DFT results

HSE06 predicts that a complex of nitrogen at the carbon position and a vacant carbon site in 4H-silicon carbide (lowest-energy structure taken separately for each charge) (remark: not checked against measurements) has a (0/-1) acceptor level above the valence band of 2.15 eV, a ∂(ε(0/-1) − E_VBM)/∂P of 6 meV/GPa and a pressure derivative of the (0/-1) level depth below the conduction-band minimum of -4 meV/GPa.

LAK on r²SCAN geometries gives an H atom (neighbours Zn at 1.78 Å (which has 4 O), In at 2.15 Å (6 O); nearest O at 2.10 and 2.46 Å) at interstitial H (charge 0; as H on metal; nearest metals Zn at 1.8 Å, In at 2.2 Å, In at 3.0 Å, Zn at 3.1 Å and Zn at 3.3 Å) in InGaZnO4 in a low-density amorphous state at 5.53 g/cm³ (remark: a learned potential made the glass; the structure isn't a minimum in HSE06; this form is never the stable one in HSE06) a ¹H isotropic hyperfine coupling constant of 833 MHz, a principal ¹H hyperfine coupling constant of least magnitude of 828 MHz, a principal value of A(¹H) with the second-largest magnitude of 833 MHz and a largest-magnitude principal value of the ¹H hyperfine tensor of 838 MHz.

B3LYP-D4/C-PCM with 12 explicit outer waters gives aqueous [Ni(NH2OH)2(H2O)4]²⁺ (octahedral, triplet, ligand bound by 2 amine N, protonated at O on N ×2; ligand, in any protonation state: hydroxylamine) a mean Ni–N_amine distance of 2.097 angstrom, a mean Ni–O(water) bond distance of 2.119 angstrom, a count of donated hydrogen bonds to outer-sphere water of 8 and a number of hydrogen bonds accepted from outer-sphere water molecules of 3.

harmonic transition-state theory on rev-vdW-DF2 gives the reaction C2* → 2 C* on Si-terminated PtSi(011) (axes b < a < c) (remark: this method missed its lab check on barriers; the surface itself rearranges) a log10 of the forward rate constant in s⁻¹ at 200 °C of -15.5, a log10 of the forward rate constant in s⁻¹ at 300 °C of -10.6, a log10 of the forward rate constant in s⁻¹ at 400 °C of -7.2 and a common logarithm of the rate constant of the back reaction in s⁻¹ per site, at 300 °C and unit coverages of 4.7.